Calculated properties

* triclinic Ni$_8$CrGe$_7$Te$_8$O$_{48}$ (P1, #1): r²SCAN+U average volume per atom 10.5 A^3/atom
* Ir4Zn2GaSi (R-3m): r²SCAN formation energy from the elements -0.47 eV atom⁻¹
* Mg8Cd3InTe12 (P1): HSEsol density 4.47 g/cm³, energy above the convex hull of competing phases 45 meV per atom
* rhombohedral AuScSe$_2$ (R$\bar{3}$m, #166): r²SCAN+rVV10 compression modulus 61 GPa